Computed values

wurtzite GaN in P63mc, F on N's site next to Li on Ga's site, charge +1, spin 1/2, about Cs symmetry, nucleus: Ga with 4 N at 1.92 to 1.96 Å, 1.95 Å from the atom with the most spin, mean of 2 alike
functional: DD-PBE0 on HSE06 geometries
remark: the isotropic part lacks core polarization
isotropic hf interaction constant a of ⁶⁹Ga: -88.4 MHz
dipolar hyperfine coupling T(⁶⁹Ga) (A∥ = A_iso + 2T): 1.01 MHz

beta-Ga2O3, palladium substituting for gallium, charge -1, spin 1, on the Ga site with 6 O at a mean 2.00 Å, about Cs symmetry, nucleus: Ga with 6 O at 1.89 to 2.09 Å, 3.06 Å from the atom with the most spin, mean of 2 alike
functional: r2SCAN on HSE06 geometries
remark: the isotropic part lacks core polarization; in a test radical the isotropic part was over 25% off the all-electron value
isotropic hf interaction constant a of ⁶⁹Ga: -12.8 MHz
dipolar hyperfine coupling T(⁶⁹Ga) (A∥ = A_iso + 2T): -0.34 MHz